Computed values

Task: estimate the PBEsol result for Sc2Ni6B in No. 225 (+2.4% uniaxial strain along [110]).
Answer: volume 11.6 Å³ per atom

Q: What does r2SCAN give for Nb3CoNi2Si3 in P3m1 (-0.5% biaxial strain in the (0001) plane)?
A: The volume is 14.9 Å³ per atom.